DFT results

compound, space group, functional, conduction-band effective mass [mₑ]
Sc2SnGeO7, Cm, MGGAC, 0.51